Simulation summary

IrSiP [Pmn21], (001) surface by r2SCAN (remark: may be polar) => surface formation energy 1.94 J/m²
MgPt₃Sn₅ [Imm2, orthorhombic], (010)-oriented surface by PBEsol => surface formation energy 0.86 J/m²
AgAuSc₂O₄ [Pbcm, orthorhombic], (100)-oriented surface by r²SCAN+rVV10 => surface formation energy 1.32 J/m²
HfNbSi₂SbSe [P4/nmm, tetragonal], (001)-oriented surface by r2SCAN => surface formation energy 0.22 J/m²
Sc₂VRe₃ [R3̄m, rhombohedral], (101̄7)-oriented surface by r2SCAN => surface formation energy 2.64 J/m²
NiZr₁₉Br₁₉ [R3̄, rhombohedral], (0001)-oriented surface, spin polarisation off by r²SCAN+rVV10 => surface formation energy 0.18 J/m²
Cu₃TaO₄ [C2/c, monoclinic], (100)-oriented surface by r²SCAN+U+rVV10 (remark: may be polar) => surface formation energy 1.05 J/m²
Mg₁₅GaSi₁₅BAs₃₂ [P1, triclinic], (011̄)-oriented surface by r2SCAN (remark: may be polar) => surface formation energy 0.71 J/m²
Ca₂Sc₂InO₂ [I4/mmm, tetragonal], (110)-oriented surface by r2SCAN => surface formation energy 0.73 J/m²
Pt₄Ge [Cmmm, orthorhombic], (111)-oriented surface by r2SCAN => surface formation energy 1.52 J/m²
(CO₂)(SO₂F₂) [Cmm2, orthorhombic], (203)-oriented surface by r²SCAN+rVV10 => surface formation energy 0.13 J/m²
NaSr4O4F [I4/m], (001) surface by PBEsol => surface formation energy 0.53 J/m²
YZn [Cmcm, orthorhombic], (100)-oriented surface by r2SCAN => surface formation energy 1.13 J/m²
Ba₄Sr₄Ca₄H₅F₁₉ [P4̄2m, tetragonal], (112)-oriented surface by r2SCAN => surface formation energy 0.42 J/m²
LiCu5As2S8 [Pm], (110) surface by r2SCAN => surface formation energy 0.26 J/m²
rhombohedral potassium niobate [R3m, rhombohedral], (112̄0)-oriented surface by r²SCAN+rVV10 => surface formation energy 1.23 J/m²
Lu₈Ge₃RuO₂₀ [P1, triclinic], (110)-oriented surface by r2SCAN (remark: may be polar) => surface formation energy 1.06 J/m²
Ta₂WO₃ [P4/mmm, tetragonal], (001)-oriented surface by r2SCAN => surface formation energy 1.87 J/m²
AgCuAl₂O₄ [R3̄m, rhombohedral], (101̄7)-oriented surface by r²SCAN+rVV10 => surface formation energy 1.48 J/m²
COS (carbonyl sulfide) [R3m, rhombohedral], (101̄4)-oriented surface by r²SCAN+rVV10 => surface formation energy 0.16 J/m²
LiTa₄B₅ [Cmcm, orthorhombic], (100)-oriented surface by r2SCAN => surface formation energy 2.24 J/m²
CuBeAlSiPN₅ [C222₁, orthorhombic], (150)-oriented surface by r2SCAN => surface formation energy 2.38 J/m²
ScVRu2 [P4/mmm], (100) surface by r2SCAN => surface formation energy 2.48 J/m²
RbCuZrS₃ [Pnma, orthorhombic], (101)-oriented surface by r2SCAN => surface formation energy 0.42 J/m²